First-principles data

[r²SCAN] BaCa2Ge3O9 (space group #2): distance to the next valence band = 0.22 eV
[r2SCAN+rVV10] Sr6Sb2ON (space group Fm-3m): nearest neighbours (Sr–N) = 2.54 Å, nearest neighbours (Sr–O) = 2.57 Å, nearest neighbours (Sr–Sb) = 3.62 Å